Simulation summary

rev-vdW-DF2 predicts that ZrTi2Se6 [C2/m] has a density of states within about 0.2 eV of the Fermi level of 0.237 states/eV per atom. LDA predicts that WCoNiCu [Pmmm] has a density of states within about 0.2 eV of the Fermi level of 1.563 states/eV per atom and a mean Fermi velocity of 2.208 10⁵ m/s. HSE06 predicts that Zr3AlN [Cmcm] (-1.5% uniaxial strain along [001]) has a density of states within about 0.2 eV of the Fermi level of 0.397 states/eV per atom, an energy relative to the unstrained cell of 2.777 meV/atom and a uniaxial stress, positive in tension of -3.510 GPa. r2SCAN gives YNi4Ga2Al [R-3m] a density of states within about 0.2 eV of the Fermi level of 0.432 states/eV per atom.